## Ca₂Au₂Zn (P4/mbm, tetragonal), (100)-oriented surface, thickness t = 3.7 Å
r2SCAN results
work function: 2.81 eV

## Ga₂AlN₂P (P6₃mc, hexagonal), neutral Va_Al, 36-atom host supercell
HSE06 results
density of states within about 0.4 eV of the Fermi level: 0.162 states/eV per atom

## In₂PBi (I-42d, tetragonal)
r2SCAN+SOC results
remark: doubtful: the gap is so narrow that the bands may be crossed or inverted
computed smallest direct gap: 0.067 eV

## Nb₂O₂F₃ (C2/c, monoclinic), S_O, 1 in every 8 substituted
MACE-MPA-0 (machine-learned potential) results
substitution energy: 3.31 eV

## In₂AlGa₃As₄Sb₂ (P1, triclinic)
r2SCAN results
longitudinal speed of sound in a polycrystal: 4.547 km/s
transverse speed of sound in a polycrystal: 2.611 km/s
elastic Debye temperature: 289.4 K

## lithium cyanide (Pnma, orthorhombic)
v2-sregTM results
electron effective mass: 1.29 electron masses

## Co₃CuAl₄ (P4/mmm, tetragonal), Cd_Al (13-fold site), 1 in every 16 substituted
LDA results
remark: doubtful: it includes the strain energy of another functional's geometry
substitution energy: 1.73 eV

## Sc₆InGa (P4/mmm, tetragonal), Ta_Sc (next to 4 In and 8 Sc), 1 in every 24 substituted
HSE06 results
substitution energy: 0.87 eV

## Nb3FeNi (Fmmm)
PBEsol results
density of states within about 0.4 eV of the Fermi level: 1.159 states/eV per atom

## PtCuZn₃Sn₂ (P6₃/mmc, hexagonal), Pb_Sn, 1 in every 12 substituted
PET-OMat-S (machine-learned potential) results
substitution energy: 0.59 eV

## YTaN₂O (Pmc2₁, orthorhombic), (010)-oriented surface, thickness t = 6.1 Å
HISS+SOC results
ionization energy: 6.23 eV

## Cu₆Zn₅Ge (P2/m, monoclinic)
PET-OMat-S (machine-learned potential) results
lowest optical phonon at the zone centre (negative if imaginary): 80.83 cm⁻¹

## MnFe₂Rh₉ (P4/mmm, tetragonal), neutral Va_Rh (site 1 of 4), 48-atom host supercell
r2SCAN results
remark: not the ground state
mean outward shift of the defect site's first shell of neighbours: -0.028 Å
largest shift of a host atom: 0.058 Å

## TiSnS3Se, neutral Se vacancy (next to 2 Sn and 1 Ti) in a sheet, 36-atom cell
HSE06 results
height between the outermost atoms: 3.155 Å
mean outward shift of the defect site's first shell of neighbours: 0.262 Å
largest shift of a host atom: 0.293 Å

## YAuIn (P-62m, hexagonal), (10-10)-oriented surface, thickness t = 13.2 Å
HSE06 results
work function: 3.51 eV

## GdSbO₄ (P2/c, monoclinic)
HSE06 results
formation energy: -2.38 eV per atom